Computed values

Task: estimate the optB88-vdW result for a two-dimensional crystal of TaS2.
Answer: electron work function 6.07 eV